| compound | symmetry | system | method | remark | result | lab value |
|---|---|---|---|---|---|---|
| alpha-quartz GeO2 | P3121 | As on O's site | HSE | the host's gap may be too narrow; not checked against measurements | transition level above valence band (+3/+1) 2.37 eV; transition level below conduction band (+3/+1) 3.49 eV; transition level above valence band (+1/0) 3.12 eV; transition level below conduction band (+1/0) 2.74 eV; transition level above valence band (0/-1) 4.56 eV; transition level below conduction band (0/-1) 1.29 eV | - |
| ScAl7N8 | Cm, no. 8 | Sb on the Al site (SbAl), alloy with ordered site occupancy, 2a crystallographic site with 4 adjacent nitrogen atoms, 1.91 Å away on average | DD-RSH-CAM | a charge may not be stable | transition level above valence band (0/-1) 4.83 eV; transition level below conduction band (0/-1) 1.19 eV; transition level above valence band (-1/-2) 4.91 eV; transition level below conduction band (-1/-2) 1.10 eV; transition level above valence band (-2/-4) 5.92 eV; transition level below conduction band (-2/-4) 0.10 eV | - |
| 4H-SiC | P63mc | Al on Si's site, in its lowest form at each charge | DD-r2SCAN | not checked against measurements | transition level above valence band (0/-1) 0.37 eV; pressure coefficient of the transition level's height above the valence band (0/-1) 1 meV/GPa; pressure coefficient of the transition level's depth below the conduction band (0/-1) 2 meV/GPa | SiC (4H, P63mc): defect level above the valence band = 195 meV (for Al, acceptor) |
| wurtzite GaN | P63mc, no. 186 | Ga vacancy (VGa), lowest-energy configuration for each charge state | DD-r2SCAN | the spin is unsure; not checked against measurements | transition level above valence band (0/-1) 1.70 eV; pressure coefficient of the transition level's height above the valence band (0/-1) 3 meV/GPa; pressure coefficient of the transition level's depth below the conduction band (0/-1) 35 meV/GPa | - |
| monoclinic HfO2 | P21/c, no. 14 | Hf vacancy (VHf), M_tot = 0 μ_B at q = -2, M_tot = 1 μ_B at q = -3, metastable state at q = -3 | HISS | one charge is never the lowest (negative U); this method missed its lab check | transition level above valence band (-2/-3) 2.81 eV; transition level below conduction band (-2/-3) 3.77 eV | - |
| 2H-MoSe2 | P63/mmc, no. 194 | Sn on the Mo site (SnMo) | r2SCAN+rVV10 with HSE06 band edges | - | transition level above valence band (+1/0) 0.12 eV; transition level below conduction band (+1/0) 1.27 eV; transition level above valence band (0/-1) 0.55 eV; transition level below conduction band (0/-1) 0.84 eV; transition level above valence band (-1/-2) 0.95 eV; transition level below conduction band (-1/-2) 0.45 eV | - |
| β-Si3N4 | P63/m, no. 176 | Ta on the Si site (TaSi), N↑ − N↓ equivalent to 1 μB at q = 0 and 0 μB at q = -1 | DD-r2SCAN | the spin is unsure | transition level above valence band (0/-1) 4.99 eV; transition level below conduction band (0/-1) 1.96 eV | - |
| Ta_Zr in free-standing monolayer 1T-ZrS2 | - | - | dielectric-dependent range-separated hybrid r2SCAN | such values missed their lab check | transition level above valence band (+1/0) 1.95 eV; transition level below conduction band (+1/0) 0.90 eV; transition level relative to the vacuum level (+1/0) -5.55 eV; transition level above valence band (0/-1) 2.41 eV; transition level below conduction band (0/-1) 0.45 eV; transition level relative to the vacuum level (0/-1) -5.10 eV | - |
| monoclinic ZrO2 | P21/c, no. 14 | Co on the Zr site (CoZr), N↑ − N↓ equivalent to 5 μB at q = 0 and 4 μB at q = -1 | r²SCAN | the spin is unsure; this method missed its lab check | transition level above valence band (0/-1) 0.61 eV; transition level below conduction band (0/-1) 3.54 eV | - |
| cubic AlAs | - | Cl on the As site (ClAs) | HSE | - | transition level above valence band (+2/0) 1.46 eV; transition level below conduction band (+2/0) 0.63 eV | - |
| Pb2ZrTiO6 | R3m | W on Pb's site, on the 3a site with 9 O neighbours at a mean 2.77 Å | DD-RSH-CAM | spin-orbit coupling matters here, and is left out; less sure for a partly filled d or f shell; a charge may not be stable | transition level above valence band (+4/+3) 2.80 eV; transition level below conduction band (+4/+3) 1.59 eV; transition level above valence band (+3/+2) 2.98 eV; transition level below conduction band (+3/+2) 1.41 eV | - |
| Au on S's site in free-standing monolayer 2H-MoS2 | - | - | r2SCAN+rVV10 + spin-orbit coupling | such values missed their lab check | transition level above valence band (+1/0) 0.66 eV; transition level below conduction band (+1/0) 1.07 eV; transition level relative to the vacuum level (+1/0) -5.47 eV; transition level above valence band (0/-1) 1.61 eV; transition level below conduction band (0/-1) 0.12 eV; transition level relative to the vacuum level (0/-1) -4.52 eV | - |